formula	space group	functional	result
YCdZn2P3	Cmc21	r2SCAN+rVV10	average volume per atom 20 Å^3/atom
TiTa$_{5}$C$_{3}$N	P1, No. 1	r²SCAN	volumetric mass density 13.32 g cm⁻³; E$_{hull}$ (compound itself excluded from the hull) 134 meV per atom; cohesive energy of the solid 7.99 eV/atom; electronic density of states at the Fermi level N(E$_{F}$) 0.47 per eV per atom